## Cr4Fe (No. 12)
DFT (r2SCAN) results
main component Vzz of the EFG tensor at Fe: 0.16 ×10²¹ V/m²
EFG asymmetry parameter η at the Fe site: 0.66

## Ti6Pt7Al16 (No. 225)
DFT (r2SCAN) results
lowest volume plasmon energy Ep: 17.61 eV

## Cu3TiO4 (No. 12)
hybrid DFT (HSE06) results
calculated Eg (direct): 2.33 eV

## CoPd12Cu3 (No. 123)
r2SCAN + SOC results
cobalt orbital moment m_orb for S ∥ a: 0.082 μB

## SrPtGa2 (No. 63)
DFT (r2SCAN) results
main component Vzz of the EFG tensor at Pt: 15.9 ×10²¹ V/m²
EFG asymmetry parameter η at the Pt site: 0.42

## Co3CuAl4 (No. 123)
DFT (r2SCAN) results
lowest volume plasmon energy Ep: 18.78 eV

## FeTaO4 (No. 35)
DFT (r2SCAN) results
mean-field critical temperature: 460 K
Curie-Weiss temperature θCW: -407 K
experiment: FeTaO4 (P42/mnm): Curie-Weiss temperature = -456 K

## Ta3IrAl2C (No. 227)
DFT (r2SCAN) results
EFG asymmetry parameter η at the Ta site: 0.33
main component Vzz of the EFG tensor at Ir: -10.2 ×10²¹ V/m²
EFG asymmetry parameter η at the Ir site: 0.00

## Y6IrSn2 (No. 189), Ir-193 Mossbauer data
DFT (r2SCAN) results
quadrupole splitting (QS) at the Ir site: 2.88 mm/s
main component Vzz of the EFG tensor at Ir: 18.7 ×10²¹ V/m²
EFG asymmetry parameter η at the Ir site: 0.00

## TiIr3B4 (No. 176), Ir-193 Mossbauer data
DFT (r2SCAN) results
quadrupole splitting (QS) at the Ir site: 1.96 mm/s
main component Vzz of the EFG tensor at Ir: 11.1 ×10²¹ V/m²
EFG asymmetry parameter η at the Ir site: 0.97

## V3CrMn4 (No. 123)
r2SCAN + SOC results
chromium orbital moment m_orb for S ∥ c: -0.014 μB
chromium orbital moment m_orb for S ∥ a: -0.015 μB

## TiTaPt2 (P4/mmm)
DFT (r2SCAN) results
main component Vzz of the EFG tensor at Ta: -1.13 ×10²¹ V/m²
EFG asymmetry parameter η at the Ta site: 0.20

## Ba2CuAuN (No. 123), Au-197 Mossbauer data
r2SCAN+rVV10 results
quadrupole splitting (QS) at the Au site: -0.75 mm/s
main component Vzz of the EFG tensor at Au: -7.08 ×10²¹ V/m²
EFG asymmetry parameter η at the Au site: 0.00

## RuZnSn (No. 139)
DFT (r2SCAN) results
remark: elastically unstable
C11: 140 GPa
C12: 169 GPa

## BaSbSe2F (No. 2)
r2SCAN + SOC results
remark: The undoped crystal's own electrons and holes change the coefficient by 10 μV/K or more up to 10¹⁸ per cm³ at 900 K, and the second set's often at heavier doping and lower temperature too. Those values hang on the gap, and on giving electrons and holes the same relaxation time. r2SCAN usually makes a gap too narrow. HSE06 gives these bands a gap of 1.77 eV
undoped Seebeck coefficient along the third-best conducting direction at 900 K: -223 μV/K

## Bi4Te3Se3 (Cm), holes
HSE06 + SOC results
Seebeck coefficient S at T = 900 K and doping concentration 1e+18 cm⁻³: -17 μV/K

## As2TeSe2 (No. 12)
r2SCAN + SOC results
remark: The undoped crystal's own electrons and holes change the coefficient by 10 μV/K or more up to 10¹⁸ per cm³ at 600 K and up to 10¹⁹ at 900 K, and the second set's often at heavier doping and lower temperature too. Those values, of which some even have their sign reversed, hang on the gap, and on giving electrons and holes the same relaxation time. r2SCAN usually makes a gap too narrow. HSE06 gives these bands a gap of 0.91 eV
undoped Seebeck coefficient along the third-best conducting direction at 900 K: 85 μV/K

## In2AsP (No. 115), Cr dopant on an In site
hybrid DFT (HSE06) results
(−1/0) acceptor level above the valence band: 0.75 eV
(−1/0) acceptor level below the conduction band: 0.14 eV

## BaHfOS2 (No. 123), positive charge carriers (holes)
HSE06 + SOC results
Seebeck coefficient S at T = 900 K and doping concentration 1e+20 cm⁻³: 355 μV/K
Seebeck coefficient S at T = 900 K and doping concentration 1e+21 cm⁻³: 194 μV/K

## BaIn2O4 (P21/c)
r2SCAN + SOC results
intrinsic thermopower at 900 K with a scattering rate proportional to the density of states: -1016 μV/K

## HgBiSb (No. 11)
r2SCAN+rVV10 results
main component Vzz of the EFG tensor at Hg: -4.95 ×10²¹ V/m²
EFG asymmetry parameter η at the Hg site: 0.18
Hg quadrupolar coupling magnitude: 46.3 MHz
highest Hg NQR frequency: 23.3 MHz

## Ti2FePtSb2 (I-42d)
HSE06 + SOC results
undoped electrical conductivity over relaxation time at 900 K: 0.0011 ×10¹⁸ per Ω m s

## MnRuAl2 (No. 123)
r2SCAN + SOC results
MAE/V: 0.51 MJ/m³
MAE: 0.17 meV per magnetic atom

## hexagonal Pd2Si(10-10)/monoclinic CuAl(11-2) interface
r2SCAN+rVV10 results
interfacial work of separation: 2.88 J m⁻²
shortest interatomic distance across the interface: 2.36 angstrom
ΔΦ (Pd2Si relative to CuAl): 0.44 eV